Computed values

Sn2S3Se in P21/m, sheet, 2 layers by rev-vdW-DF2 => ionization potential 6.37 eV
Li<sub>2</sub>ScBiS<sub>4</sub> (010) surface in C2/m, film 9.5 angstroms in thickness by PBE => ionization potential 5.12 eV
YLuCl<sub>6</sub>, point defect Te<sub>Cl</sub> in a sheet, substitution level 1/24 by PBEsol => ionization potential 6.56 eV
ScSb<sub>3</sub>Se<sub>2</sub>Te<sub>4</sub>, isolated sheet by r2SCAN (remark: doubtful) => ionization potential 4.99 eV